[PET-OMat-S+D3(BJ) (machine-learned potential)] SrMg5N2Sb2 in I4/mmm: θ_D from the mean sound velocity = 432.8 K
[DFT-PBEsol] CdAlPSe in R3m, no. 160: θ_D from the mean sound velocity = 296.1 K
[PET-MAD-S 1.6 (machine-learned potential)] HfAuAl in P63/mmc: θ_D from the mean sound velocity = 295.1 K
[hybrid DFT (HSE06)] barium aluminum tantalate (Ba₂AlTaO₆) in Fm3̄m, no. 225: θ_D from the mean sound velocity = 524.9 K
[DFT-PBEsol] La₄C₄SO₃ in Cm, no. 8: θ_D from the mean sound velocity = 212.5 K
[DFT-PBEsol] BaLiCuSi in R3m, no. 160: θ_D from the mean sound velocity = 268.6 K
[DFT-PBEsol] RaSnCl₆ in R3̄, no. 148: θ_D from the mean sound velocity = 179.3 K
[DFT-PBEsol] CdBe₄S₄Se in I4̄m2, no. 119: θ_D from the mean sound velocity = 467.8 K
[rVV10] Sr4AgAs in P2/m: θ_D from the mean sound velocity = 135.0 K
[DFT-PBEsol] ordered ZnSn₀.₅Ge₀.₅N₂ in I4̄, no. 82: θ_D from the mean sound velocity = 507.4 K
[DFT-PBEsol] CsKBi₂O₅ in P1, no. 1: θ_D from the mean sound velocity = 153.1 K
[rev-vdW-DF2] WPt₂Cu in P4/mmm, no. 123: θ_D from the mean sound velocity = 335.3 K
[DFT-PBEsol] Ge2SnS2Te in P3m1 (remark: doubtful: it relaxed to a cell whose proportions differ from the given one's by over 8%): θ_D from the mean sound velocity = 251.7 K
[DFT-PBEsol] LiBa2AgSb2 in P-6m2: θ_D from the mean sound velocity = 230.6 K
[DFT-PBEsol] Ba₂NiCu in R3m, no. 160: θ_D from the mean sound velocity = 125.0 K
[DFT-PBEsol] HfRhPtZn in I4̄m2, no. 119: θ_D from the mean sound velocity = 304.8 K
[PET-MAD-S 1.6 (machine-learned potential)] Mg5S3Te2 in Imm2: θ_D from the mean sound velocity = 278.5 K
[DFT-PBEsol] KSr₂SbO in P4/mmm, no. 123: θ_D from the mean sound velocity = 303.3 K
[DFT-PBEsol] MgPbSSe in C2/m, no. 12: θ_D from the mean sound velocity = 260.9 K
[PET-OMAD-S (machine-learned potential)] HfNi₂Si₂ in Fmmm, no. 69: θ_D from the mean sound velocity = 393.6 K
[DFT-PBEsol] TiPdNiAu in I4̄m2, no. 119: θ_D from the mean sound velocity = 350.0 K
[hybrid DFT (HSE06)] BaAu₂Ga in R3̄m, no. 166: θ_D from the mean sound velocity = 160.6 K
[PBEsol+D3(BJ)-ATM] GaAlBSb3 in Imm2: θ_D from the mean sound velocity = 296.8 K
[DFT-PBEsol] Ba₂Au₃Ga in Pmm2, no. 25: θ_D from the mean sound velocity = 152.8 K
[DFT-PBEsol] MnAlPb in Pnma: θ_D from the mean sound velocity = 202.7 K
[DFT-PBEsol] ZrTaV₁₀ in C2/m, no. 12: θ_D from the mean sound velocity = 249.4 K
[DFT-PBEsol] ordered Mg₀.₂₅Cd₀.₇₅Se₀.₂₅Te₀.₇₅ in R3m, no. 160: θ_D from the mean sound velocity = 171.4 K
[DFT-PBEsol] LiAgCaPbBr₆ in R3, no. 146: θ_D from the mean sound velocity = 135.7 K
[GFN1-xTB (tight binding)] Al4NP2As in Amm2: θ_D from the mean sound velocity = 416.2 K
[DFT-PBEsol] MgZr₂Sn in P4/mmm, no. 123: θ_D from the mean sound velocity = 327.4 K
[DFT (LDA)] PtAs2 in C2/c: θ_D from the mean sound velocity = 292.6 K; vs experiment: PtAs2 (Pa-3): Debye temperature = 325 K (approximate)
[SevenNet-0 (machine-learned potential)] MnCo₂S₄ in P1̄, no. 2 (remark: not the ground state): θ_D from the mean sound velocity = 369.3 K